1. FePt4 (I4/m, tetragonal), (110)-oriented surface, 13.0 Å thick film: GGA-PBEsol density of states within about 0.2 eV of the Fermi level 1.308 states/eV per atom, spin polarisation near the Fermi level -11.27 %, largest spin moment on one atom 3.158 μB
2. Pt8Pd, (110) surface slab, around 12 Å thick, {100} surface in the parent cubic setting, substitutional Ir on the outermost Pt sites: HSE density of states within about 0.2 eV of the Fermi level 0.815 states/eV per atom
3. Mn6Co5Pt (Immm), (001) surface, 18.2 Å film: HISS (remark: doubtful: the cells may be in different spin or electronic states, so their differences needn't come from the stated change) density of states within about 0.2 eV of the Fermi level 0.364 states/eV per atom, spin polarisation near the Fermi level -35.84 %
4. AgSn2Bi (Cmcm), (001) surface, 17.1 Å film: DFT-LDA density of states within about 0.2 eV of the Fermi level 0.478 states/eV per atom
5. fluorite-type PtSn2 (Fm-3m, cubic), (110)-oriented surface, 9.1 Å thick film: GGA-PBEsol density of states within about 0.2 eV of the Fermi level 0.320 states/eV per atom
6. V2Ni3 (Cmcm), (100) surface, 19.0 Å film: HSE density of states within about 0.2 eV of the Fermi level 0.390 states/eV per atom, spin polarisation near the Fermi level 10.16 %, largest spin moment on one atom 1.473 μB
7. Zr4NiCu (P4/mcc, tetragonal), (101)-oriented surface, 6.0 Å thick film: GGA-PBEsol density of states within about 0.2 eV of the Fermi level 1.312 states/eV per atom
8. MoPd5, (10-10) surface slab, thickness ≈ 8 Å, indexed as {11-20} in the underlying hexagonal cell: WC density of states within about 0.2 eV of the Fermi level 1.010 states/eV per atom